Relaxed structures from a DFT study of amorphous W60Si15N25; melt-quenched

They can include metastable forms, forms that only their symmetry keeps from distorting, and reference structures, such as a clean host or a free molecule. Many lattices were held, and may come from another functional. Learned potentials proposed many of the starting structures, and made any amorphous part.

A cell of the glass (35 N, 21 Si and 84 W atoms), relaxed in PBEsol with its volume free:
140
Lattice="12.2636 0 0 0 12.2636 0 0 0 12.2636" pbc="T T T"
N 10.357 7.521 0.049
W 4.113 6.307 0.072
W 1.642 7.592 0.088
Si 10.68 11.125 0.202
N 5.149 9.789 0.276
W 8.907 8.923 0.352
W 6.174 8.062 0.477
N 6.232 4.369 0.628
W 10.179 1.421 0.747
W 1.02 10.194 0.863
W 5.861 0.801 0.955
W 7.734 3.17 0.996
W 1.844 4.774 0.995
N 1.662 12.139 1.092
N 12.178 1.638 1.226
W 4.454 3.446 1.294
W 8.361 11.743 1.343
W 9.179 6.183 1.427
W 2.03 1.835 1.554
W 11.507 8.05 1.721
W 6.153 10.349 1.947
N 8.443 1.412 1.971
W 6.225 5.872 2.05
N 8.199 9.813 2.043
W 3.227 7.96 2.059
Si 9.798 3.776 2.203
W 11.833 5.131 2.172
N 11.984 9.999 2.436
W 2.914 11.297 2.466
W 0.003 12.14 2.454
N 4.894 12.072 2.48
N 5.75 2.421 2.636
Si 3.754 5.518 2.569
N 4.324 9.673 2.689
W 10.018 10.28 2.926
W 11.993 2.635 2.98
W 8.187 8.019 3.011
W 9.883 0.922 3.393
W 4.008 1.507 3.363
W 1.464 6.593 3.358
W 5.556 8.237 3.477
W 8.023 4.947 3.615
N 12.161 7.834 3.62
W 7.541 2.385 3.695
W 2.23 3.799 3.702
W 1.164 9.409 3.719
Si 1.648 1.124 4.105
Si 7.69 11.258 4.071
N 10.933 11.599 4.132
W 5.231 3.874 4.195
W 10.51 6.822 4.186
W 4.874 11.006 4.241
N 9.788 8.778 4.291
N 2.877 10.527 4.369
N 8.2 0.643 4.707
W 10.069 3.709 4.708
Si 0.057 4.998 4.71
N 11.068 1.938 4.777
N 7.118 8.241 4.81
W 3.632 5.994 5.077
N 6.249 2.333 5.25
N 4.706 7.648 5.222
W 6.474 6.341 5.299
N 4.654 0.312 5.452
W 11.879 0.175 5.631
W 11.225 9.521 5.635
W 0.339 2.865 5.831
N 0.934 8.868 5.785
Si 1.442 7.068 5.911
W 1.646 10.885 5.855
Si 8.927 5.482 5.967
W 8.785 7.973 6.024
W 6.366 9.76 5.977
W 6.667 0.324 6.144
W 9.389 1.423 6.208
N 10.851 7.658 6.237
Si 2.719 3.907 6.309
W 7.385 3.53 6.419
W 4.598 2.046 6.458
Si 8.639 10.442 6.455
Si 2.16 1.192 6.571
W 5.049 4.81 6.982
W 3.975 11.449 7.08
W 4.584 7.687 7.203
N 4.859 9.66 7.155
Si 0.236 5.249 7.348
W 10.281 3.799 7.431
W 10.246 11.646 7.727
W 1.726 9.086 7.755
W 7.364 6.287 7.927
W 10.342 6.496 7.863
W 2.593 6.194 7.959
Si 11.328 1.638 8.109
W 0.765 12.012 8.221
W 1.246 3.112 8.34
Si 8.878 8.588 8.416
Si 5.644 0.788 8.48
W 8.191 1.733 8.483
N 5.989 7.567 8.552
W 7.277 11.145 8.585
Si 6.27 3.362 8.799
Si 11.668 9.756 8.761
W 3.769 3.563 8.854
N 3.062 9.866 8.935
W 3.016 0.927 9.007
N 8.925 12.086 9.332
W 8.707 4.373 9.384
W 0.236 7.136 9.396
W 5.064 6.044 9.623
N 6.804 4.947 9.651
N 6.014 10.013 9.679
W 11.499 4.673 9.788
W 4.323 11.045 9.882
W 3.103 8.081 10.109
W 6.984 8.35 10.069
W 10.962 0.058 10.243
Si 10.093 2.387 10.334
N 0.856 3.617 10.328
W 9.572 7.005 10.348
W 9.319 10.196 10.292
W 1.591 10.607 10.271
W 2.065 5.331 10.484
N 1.204 8.567 10.549
Si 0.966 0.8 10.596
W 5.188 1.813 10.756
N 4.94 7.685 10.959
W 8.167 0.657 11.109
W 2.446 2.653 11.233
Si 4.385 4.175 11.185
W 11.598 8.923 11.252
W 6.675 10.781 11.49
W 7.219 5.557 11.577
N 5.081 12.176 11.582
N 7.827 7.421 11.704
N 6.902 2.028 11.8
W 3.061 0.09 11.878
W 9.695 4.268 11.894
W 11.778 6.088 12
W 12.245 3.201 12.144
Si 3.395 9.706 12.198

A cell of the glass (35 N, 21 Si and 84 W atoms), relaxed in PBEsol with its volume free:
140
Lattice="12.2391 0 0 0 12.2391 0 0 0 12.2391" pbc="T T T"
W 0.209 5.559 0.048
W 2.915 7.553 0.007
W 0.138 2.418 0.094
W 10.067 7.049 0.125
W 8.012 11.607 0.052
W 5.046 5.766 0.217
Si 2.632 4.941 0.284
Si 2.585 2.21 0.48
W 0.939 12.057 0.619
Si 5.389 8.312 0.727
W 5.123 1.711 0.927
N 5.235 3.772 0.851
W 9.808 3.359 1.101
Si 9.852 10.438 1.073
W 5.637 10.959 1.121
N 6.736 0.463 1.187
N 7.014 5.561 1.152
Si 0.03 8.031 1.216
N 11.764 3.942 1.36
W 7.878 8.838 1.44
W 3.12 9.978 1.716
N 0.525 1.412 2.011
N 2.635 8.133 2.012
N 4.309 0.276 2.125
W 6.796 3.811 2.249
W 1.848 6.313 2.231
W 7.998 1.577 2.315
W 3.905 4.09 2.337
W 8.747 5.934 2.303
N 1.509 10.983 2.343
W 11.445 5.749 2.51
W 6.136 6.603 2.629
Si 10.171 8.196 2.553
W 11.8 10.3 2.566
W 1.04 3.395 2.706
W 2.372 0.78 2.837
N 10.046 2.096 2.813
W 5.927 9.404 3.313
N 2.921 2.65 3.398
N 4.769 7.71 3.487
N 8.017 12.165 3.498
W 8.883 10.393 3.632
Si 4.535 11.41 3.568
W 11.88 0.94 3.688
W 4.873 1.819 3.681
N 10.577 11.647 3.675
N 11.781 4.272 3.832
W 9.663 3.858 3.933
Si 0.39 8.283 3.92
Si 8.039 7.938 3.975
Si 3.314 5.75 4.118
W 3.014 8.249 4.21
W 2.025 10.888 4.329
W 9.31 1.112 4.601
W 5.327 4.507 4.649
W 7.329 2.862 4.809
W 0.889 5.551 4.774
W 10.439 6.872 4.819
W 6.625 0 4.89
W 7.776 5.587 4.853
W 2.854 3.33 5.305
W 5.693 7.493 5.279
W 11.544 10.801 5.29
W 12.155 3.084 5.373
N 11.71 8.555 5.474
N 9.558 10.101 5.529
Si 3.8 0.315 5.63
N 9.711 5.144 5.711
W 4.706 10.185 5.829
W 1.274 0.829 5.93
W 7.378 9.698 5.939
W 5.25 2.237 6.307
N 1.152 11.01 6.284
Si 11.038 1.012 6.377
W 3.278 6.24 6.532
W 9.667 3.201 6.647
N 6.931 6.317 6.607
Si 2.792 8.861 6.63
W 0.693 7.309 6.676
W 9.164 11.587 6.869
N 5.826 8.766 6.999
W 10.478 8.956 7.029
W 11.378 5.218 7.08
N 8.523 8.406 7.119
W 7.723 1.559 7.164
W 6.863 4.311 7.201
W 8.894 6.516 7.257
Si 4.324 4.204 7.544
W 1.708 4.348 7.452
W 5.675 12.112 7.652
W 3.107 1.681 7.791
N 7.404 10.753 7.817
W 2.733 11.298 7.762
W 5.397 6.904 7.87
W 12.143 11.527 7.929
W 0.053 2.45 8.077
Si 0.349 9.141 8.489
W 4.8 9.644 8.642
N 8.088 5.086 8.682
Si 11.135 7.255 8.719
W 10.112 1.119 8.774
W 7.409 8.916 8.763
W 2.628 8.016 8.917
W 5.719 2.294 9.108
Si 10.157 10.642 9.114
W 8.307 3.142 9.383
N 4.78 4.15 9.39
W 7.883 11.957 9.448
W 0.403 5.36 9.469
N 3.587 2.043 9.72
N 3.612 11.112 9.664
W 3.362 5.638 9.763
W 9.568 5.791 9.828
W 6.397 5.243 9.903
Si 0.275 0.721 10.104
W 1.738 2.885 10.077
W 1.482 10.585 10.194
W 10.846 3.333 10.264
W 5.194 7.525 10.46
N 10.473 7.742 10.472
W 5.469 12.053 10.554
W 2.807 0.506 10.766
W 0.323 7.899 10.821
N 2.247 8.785 10.757
N 1.667 6.301 10.92
N 0.371 4.025 11.025
W 9.303 9.385 11.03
N 5.673 1.801 11.142
Si 7.694 7.352 11.105
W 6.636 9.689 11.143
Si 9.914 0.408 11.168
W 4.291 3.448 11.23
W 3.98 9.9 11.348
N 9.024 3.047 11.384
N 10.304 5.114 11.685
N 11.591 0.601 11.775
W 7.535 1.813 11.832
W 8.202 4.905 11.975
Si 11.796 10.059 11.969
N 2.477 11.049 12.125

A cell of the glass (35 N, 21 Si and 84 W atoms), relaxed in PBEsol with its volume free:
140
Lattice="12.2951 0 0 0 12.2951 0 0 0 12.2951" pbc="T T T"
W 6.48 6.973 0.117
Si 6.624 11.523 0.126
Si 11.977 5.191 0.248
W 10.133 3.414 0.378
W 3.027 10.778 0.425
W 3.996 3.249 0.463
W 11.403 0.82 0.581
W 2.677 7.888 0.577
W 8.582 1.215 0.749
N 4.575 7.03 0.87
N 9.752 11.881 0.852
Si 0.498 2.927 1.033
W 9.507 6.05 0.987
W 6.941 4.097 1.094
Si 0.939 9.612 1.128
W 10.855 10.161 1.087
N 2.59 0.457 1.202
W 1.889 5.137 1.432
W 5.883 1.126 1.529
Si 7.198 8.687 1.636
W 8.255 10.794 1.764
N 7.432 2.297 1.95
W 0.052 7.356 2.027
N 4.216 10.114 2.095
N 3.187 3.796 2.214
W 4.59 5.441 2.272
W 0.941 12.015 2.329
W 4.998 8.118 2.625
Si 10.036 2.378 2.689
W 11.485 4.66 2.676
W 9.595 8.163 2.707
Si 5.893 10.809 2.75
W 3.705 12.078 2.692
W 7.33 6.464 2.846
N 10.632 6.473 2.784
W 10.331 12.129 3.016
Si 2.677 6.994 3.074
Si 8.946 4.474 3.166
W 4.47 2.707 3.292
W 2.628 9.575 3.366
W 11.805 9.699 3.456
W 12.225 1.818 3.663
Si 6.392 4.372 3.675
W 1.844 3.51 3.816
W 7.775 2.219 3.916
N 1.102 10.756 3.943
W 7.293 9.127 4.119
Si 2.302 1.079 4.244
Si 0.846 5.779 4.21
N 8.432 7.46 4.192
W 7.695 11.862 4.208
Si 5.442 0.693 4.294
N 10.56 8.714 4.68
Si 4.009 4.828 4.769
W 6.015 6.379 5.222
W 4.749 8.98 5.243
W 9.711 10.64 5.229
W 0.066 11.836 5.245
W 9.946 1.416 5.252
N 2.783 9.43 5.395
W 11.638 3.861 5.483
W 2.487 7.287 5.603
W 8.77 4.304 5.685
W 3.366 11.532 5.749
W 6.103 3.251 5.828
W 9.635 7.194 5.773
N 6.546 8.258 5.895
W 3.709 2.371 5.983
N 10.541 5.532 5.96
N 5.201 10.713 6.241
W 1.931 4.612 6.275
N 7.84 5.997 6.27
N 0.865 8.119 6.293
W 0.93 1.972 6.506
W 11.462 9.064 6.546
Si 8.386 0.043 6.626
W 5.859 0.338 6.635
N 10 3.02 6.585
N 1.512 11.353 6.627
W 7.161 10.081 6.66
N 11.129 11.031 6.702
W 12.243 6.382 6.796
W 4.512 5.117 7.155
W 1.932 9.55 7.397
W 8.161 2.358 7.457
W 7.513 7.481 7.617
Si 3.936 7.747 7.615
Si 3.557 0.583 7.956
W 11.06 2.129 8.029
W 7.081 4.882 7.982
W 4.58 10.189 8.124
W 9.654 10.723 8.144
W 0.198 11.784 8.116
W 2.978 3.241 8.414
W 9.973 7.749 8.365
N 6.284 8.963 8.407
W 5.48 2.387 8.471
W 0.499 4.306 8.63
N 11.509 6.237 8.582
N 10.604 0.205 8.743
W 7.127 12.084 8.902
W 2.723 5.924 9.039
N 7.209 3.165 9.184
N 10.85 3.806 9.212
W 1.347 1.476 9.284
W 0.244 7.935 9.411
W 5.626 7.238 9.526
N 1.364 9.646 9.507
Si 9.155 1.03 9.586
Si 4.919 4.712 9.596
W 7.834 9.265 9.695
W 2.596 11.283 9.762
N 5.908 0.965 9.939
W 8.972 3.646 9.983
W 2.954 8.444 10.081
Si 10.453 9.525 10.234
W 10.858 5.638 10.337
W 8.216 6.298 10.267
Si 11.542 0.37 10.371
W 3.915 1.387 10.501
N 7.054 11.023 10.625
W 11.768 2.836 10.794
W 5.18 10.106 10.769
W 6.557 2.419 11.129
W 2.033 3.607 11.052
W 1.39 6.356 11.139
N 6.365 8.505 11.102
W 0.323 10.58 11.094
N 3.971 11.73 11.142
W 8.978 11.372 11.22
N 9.803 6.955 11.504
W 4.048 5.677 11.704
N 5.606 4.08 11.796
N 3.809 9.112 11.784
N 8.34 2.972 11.877
W 1.495 0.888 11.97
W 11.561 7.942 11.95
N 7.763 5.492 12.144
W 8.869 8.633 12.093
N 4.928 1.572 12.205
